First-principles data

Formula & System & Functional & Remark & Final-state term of ΔEB(Si 2p) relative to the same atom in the defect-free model [eV] \\
\hline
epi-Si0.5Ge0.5 on (001) Si with no strain relaxation & Si atom (bonded to 3 Si at 2.35 to 2.39 Å; 2.1 Å from the defect's centre; 0.7 Å into the Si0.5Ge0.5 from the interface) at a Si vacancy (charge -1; spin moment 1 μB; 2.1 Å into the Si0.5Ge0.5 from the interface) in a stack & PBEsol ΔSCF on HSE06 geometries & atoms' shifts narrowly missed their lab check; one small model of the interface; includes a move of the unpaired electrons, which photoemission may not show; the frozen core made Si's shifts 12% too large in test molecules & -0.42 \\